Computed values

We ran RPBE on rescaled r2SCAN geometries on cleavage along a (111) plane doped with Sn at Ir sites in Ir [Fm-3m] (3.91 Sn atoms/nm² (1 per 4 primitive surface cells), charge-neutral supercell, cleaved between atomic layers 2.22 Å apart) (remark: not checked against measurements) and found that its change in rigid work of separation per Sn atom relative to the pure crystal is -1.15 eV, its maximum traction under rigid separation (estimated at the r2SCAN peak-traction opening) is 30.8 GPa and its estimated change in peak cohesive stress (σ_max − σ_max,pure)/σ_max,pure at the r2SCAN peak-traction opening is -17.3 %.